Formula & Symmetry & Functional & Result \\
\hline
Ag$_{2}$Cr$_{2}$AsS$_{6}$ & C2/m & r²SCAN & As 4p orbital occupancy per atom 2.6; S 3p orbital occupancy per atom 4.6; occupied S 3p band centre relative to the VBM -3.28 eV \\
C$_{16}$H$_{24}$CoN$_{2}$O$_{14}$S$_{2}$ & P$\bar{1}$ & r2SCAN+rVV10 & C 2p orbital occupancy per atom 2.6; occupied C 2p band centre relative to the VBM -5.85 eV; O 2p orbital occupancy per atom 4.7; occupied O 2p band centre relative to the VBM -5.10 eV; S 3p orbital occupancy per atom 3.8; occupied S 3p band centre relative to the VBM -3.62 eV \\
CsBa2US5 & Immm & r2SCAN+rVV10 & Cs 5p orbital occupancy per atom 6.0; occupied Cs 5p band centre relative to the VBM -7.88 eV; Ba 5p orbital occupancy per atom 6.0; occupied Ba 5p band centre relative to the VBM -12.36 eV; U 6d orbital occupancy per atom 2.8; U 5f orbital occupancy per atom 2.8 \\
Sr$_{4}$IrGa & C2/c & r²SCAN & Ir 5d orbital occupancy per atom 8.8; occupied Ir 5d band centre relative to E$_{F}$ -1.97 eV; Ga 4s orbital occupancy per atom 1.7; occupied Ga 4s band centre relative to E$_{F}$ -5.64 eV; Ga 4p orbital occupancy per atom 3.4; occupied Ga 4p band centre relative to E$_{F}$ -0.87 eV \\
CaMo2Ge2C & P4/mmm & r²SCAN & C 2p orbital occupancy per atom 3.2; occupied C 2p band centre relative to E$_{F}$ -4.20 eV \\
Mn4FeO8 & C2/m & r2SCAN+U & Mn 3d orbital occupancy per atom 4.9; occupied Mn 3d band centre relative to the VBM -4.73 eV; Fe 3d orbital occupancy per atom 5.7; occupied Fe 3d band centre relative to the VBM -6.90 eV; O 2p orbital occupancy per atom 5.0; occupied O 2p band centre relative to the VBM -4.43 eV \\
La[B(OH)$_{4}$](SO$_{4}$)·H$_{2}$O & P$\bar{1}$ & r2SCAN+rVV10 & B 2p orbital occupancy per atom 1.1; occupied B 2p band centre relative to the VBM -4.94 eV; S 3p orbital occupancy per atom 1.2; occupied S 3p band centre relative to the VBM -5.94 eV; O 2p orbital occupancy per atom 4.9; occupied O 2p band centre relative to the VBM -2.80 eV \\
Ba$_{4}$BiSbO$_{8}$ & Cmmm & r²SCAN & Ba 5p orbital occupancy per atom 5.9; occupied Ba 5p band centre relative to the VBM -12.39 eV; Bi 6s orbital occupancy per atom 1.7; occupied Bi 6s band centre relative to the VBM -8.33 eV; Bi 6p orbital occupancy per atom 1.3; occupied Bi 6p band centre relative to the VBM -4.66 eV \\
ScNiAs & Pnma & r²SCAN & As 4p orbital occupancy per atom 4.0; occupied As 4p band centre relative to E$_{F}$ -4.59 eV \\
PdTeICl & P$\bar{1}$ & r2SCAN+rVV10 & I 5p orbital occupancy per atom 5.2; occupied I 5p band centre relative to the VBM -2.56 eV; Cl 3p orbital occupancy per atom 5.4; occupied Cl 3p band centre relative to the VBM -2.99 eV \\
AgZnF$_{5}$ & P$\bar{1}$ & r²SCAN & Ag 4d orbital occupancy per atom 8.9; occupied Ag 4d band centre relative to the VBM -3.64 eV; Zn 3d orbital occupancy per atom 9.9; occupied Zn 3d band centre relative to the VBM -3.56 eV; F 2p orbital occupancy per atom 5.6; occupied F 2p band centre relative to the VBM -2.90 eV \\
Sc$_{6}$AsS$_{3}$ & P2$_{1}$/m & r²SCAN & Sc 3d orbital occupancy per atom 2.0; occupied Sc 3d band centre relative to E$_{F}$ -2.23 eV; As 4s orbital occupancy per atom 1.6; occupied As 4s band centre relative to E$_{F}$ -11.58 eV; As 4p orbital occupancy per atom 4.0; occupied As 4p band centre relative to E$_{F}$ -3.48 eV \\
Tl2CaInBr5 & Cmc21 & r2SCAN+rVV10 & Br 4p orbital occupancy per atom 5.5; occupied Br 4p band centre relative to the VBM -2.32 eV \\
CuH6O6Sr2 & P21/c, monoclinic & r2SCAN+U & Cu 3d orbital occupancy per atom 9.2; occupied Cu 3d band centre relative to the VBM -3.11 eV; O 2p orbital occupancy per atom 5.2; occupied O 2p band centre relative to the VBM -2.80 eV; H 1s orbital occupancy per atom 0.3; occupied H 1s band centre relative to the VBM -5.67 eV \\
Y$_{2}$Ni$_{7}$Al$_{12}$ & P$\bar{6}$ & r²SCAN & Y 4d orbital occupancy per atom 2.2; occupied Y 4d band centre relative to E$_{F}$ -2.46 eV; Ni 3d orbital occupancy per atom 8.9; occupied Ni 3d band centre relative to E$_{F}$ -2.29 eV; Al 3p orbital occupancy per atom 2.3; occupied Al 3p band centre relative to E$_{F}$ -3.79 eV \\
ScRh$_{3}$Ge$_{2}$ & P6$_{3}$/mmc & r²SCAN & Sc 3d orbital occupancy per atom 1.7; occupied Sc 3d band centre relative to E$_{F}$ -2.45 eV; Rh 4d orbital occupancy per atom 8.4; occupied Rh 4d band centre relative to E$_{F}$ -2.79 eV; Ge 4s orbital occupancy per atom 1.4; occupied Ge 4s band centre relative to E$_{F}$ -9.53 eV \\
Pd$_{2}$SnTe & P$\bar{6}$m2 & r²SCAN & Te 5s orbital occupancy per atom 1.8; occupied Te 5s band centre relative to E$_{F}$ -12.00 eV; Te 5p orbital occupancy per atom 4.2; occupied Te 5p band centre relative to E$_{F}$ -3.77 eV \\
Ag$_{2}$MnV$_{2}$Te$_{6}$ & C2/m & r2SCAN+rVV10 & Ag 4d orbital occupancy per atom 9.9; occupied Ag 4d band centre relative to E$_{F}$ -4.22 eV; Mn 3d orbital occupancy per atom 5.5; occupied Mn 3d band centre relative to E$_{F}$ -3.44 eV; V 3d orbital occupancy per atom 3.8; occupied V 3d band centre relative to E$_{F}$ -1.38 eV \\
cubic perovskite CsMgF$_{3}$ & - & r²SCAN & Cs 5p orbital occupancy per atom 5.9; occupied Cs 5p band centre relative to the VBM -3.69 eV; F 2p orbital occupancy per atom 5.8; occupied F 2p band centre relative to the VBM -1.14 eV \\
ZnGa & C2/m & r²SCAN & Zn 3d orbital occupancy per atom 10; occupied Zn 3d band centre relative to E$_{F}$ -7.87 eV; Ga 4s orbital occupancy per atom 1.4; occupied Ga 4s band centre relative to E$_{F}$ -6.22 eV; Ga 4p orbital occupancy per atom 2.6; occupied Ga 4p band centre relative to E$_{F}$ -4.07 eV \\
Ac4RhIr2 & C2/m & r²SCAN & Ir 5d orbital occupancy per atom 8.0; occupied Ir 5d band centre relative to E$_{F}$ -2.49 eV \\
YPt$_{7}$Sn$_{2}$Ge$_{2}$ & I4/mmm & r²SCAN & Sn 5p orbital occupancy per atom 2.3; occupied Sn 5p band centre relative to E$_{F}$ -3.16 eV; Ge 4s orbital occupancy per atom 1.6; occupied Ge 4s band centre relative to E$_{F}$ -8.58 eV; Ge 4p orbital occupancy per atom 2.5; occupied Ge 4p band centre relative to E$_{F}$ -3.65 eV \\
Ge(SO$_{4}$)$_{2}$ & C2/c & r2SCAN+rVV10 & O 2p orbital occupancy per atom 4.8; occupied O 2p band centre relative to the VBM -2.74 eV \\
NaLaNb$_{4}$O$_{12}$ & I4/mmm & r²SCAN & O 2p orbital occupancy per atom 4.9; occupied O 2p band centre relative to the VBM -2.53 eV \\
C$_{11}$H$_{6}$ClN$_{4}$O$_{3}$Re & P$\bar{1}$ & r2SCAN+rVV10 & N 2p orbital occupancy per atom 3.3; occupied N 2p band centre relative to the VBM -5.01 eV; H 1s orbital occupancy per atom 0.6; occupied H 1s band centre relative to the VBM -6.56 eV; Cl 3p orbital occupancy per atom 5.6; occupied Cl 3p band centre relative to the VBM -1.75 eV \\
CaFe2P2 & I4/mmm & r²SCAN & Fe 3d orbital occupancy per atom 6.9; occupied Fe 3d band centre relative to E$_{F}$ -2.62 eV; P 3p orbital occupancy per atom 4.1; occupied P 3p band centre relative to E$_{F}$ -4.15 eV \\
La$_{2}$Bi$_{2}$O$_{7}$ & Fd$\bar{3}$m & r²SCAN & Bi 6p orbital occupancy per atom 1.2; occupied Bi 6p band centre relative to E$_{F}$ -5.28 eV; O 2p orbital occupancy per atom 4.9; occupied O 2p band centre relative to E$_{F}$ -3.63 eV \\
LaAg4In2 & I4/mmm & r²SCAN & La 5d orbital occupancy per atom 2.3; occupied La 5d band centre relative to E$_{F}$ -2.29 eV; La 4f orbital occupancy per atom 0.2; occupied La 4f band centre relative to E$_{F}$ -2.15 eV; Ag 4d orbital occupancy per atom 9.8; occupied Ag 4d band centre relative to E$_{F}$ -5.19 eV \\
RbMoS2O8 & P-3, no. 147 & r2SCAN+U & Rb 4p orbital occupancy per atom 6.0; occupied Rb 4p band centre relative to the VBM -9.11 eV; Mo 4d orbital occupancy per atom 4.0; occupied Mo 4d band centre relative to the VBM -2.70 eV; S 3p orbital occupancy per atom 1.2; occupied S 3p band centre relative to the VBM -7.32 eV \\
AgPaCl$_{6}$ & C2/m & r2SCAN+rVV10 & Ag 4d orbital occupancy per atom 9.9; occupied Ag 4d band centre relative to the VBM -2.04 eV; Pa 6d orbital occupancy per atom 2.5; Pa 5f orbital occupancy per atom 1.6; occupied Pa 5f band centre relative to the VBM -2.21 eV; Cl 3p orbital occupancy per atom 5.2 \\
CsZnSbTe$_{3}$ & Cmcm & r2SCAN+rVV10 & Cs 5p orbital occupancy per atom 6.0; occupied Cs 5p band centre relative to E$_{F}$ -8.90 eV; Zn 3d orbital occupancy per atom 10; occupied Zn 3d band centre relative to E$_{F}$ -7.07 eV; Sb 5s orbital occupancy per atom 1.9; occupied Sb 5s band centre relative to E$_{F}$ -8.79 eV \\
MnPdTe$_{4}$ & C2/m & r2SCAN+rVV10 & Mn 3d orbital occupancy per atom 5.5; occupied Mn 3d band centre relative to E$_{F}$ -3.41 eV; Pd 4d orbital occupancy per atom 9.1; occupied Pd 4d band centre relative to E$_{F}$ -3.86 eV; Te 5s orbital occupancy per atom 1.9; occupied Te 5s band centre relative to E$_{F}$ -11.57 eV \\